{"compound": "Cd2Zn3Se5", "space_group": "R3m", "system": "on the lattice of Mg2Zn3Se5", "method": "DFT (r2SCAN)", "remark": "without LO-TO splitting", "highest zone-center phonon frequency [cm⁻¹]": 247}
{"compound": "Zr2C", "space_group": "P-3m1", "system": "lattice fixed to that of Ta2C", "method": "DFT (r2SCAN)", "resistivity times mean free path, ρλ (in the basal plane) [10⁻¹⁶ Ω m²]": 10.31, "resistivity times mean free path, ρλ (along c) [10⁻¹⁶ Ω m²]": 11.28}
{"compound": "ordered In0.5Ga0.5BN2", "space_group": "Amm2", "system": "+3.6% strain along [010], no Poisson relaxation", "method": "DFT (PBEsol)", "remark": "without LO-TO splitting", "highest zone-center phonon frequency [cm⁻¹]": 903}
{"compound": "Mg2ScCu", "space_group": "F-43m", "method": "AM05+SOC", "formation energy [eV per atom]": -0.05}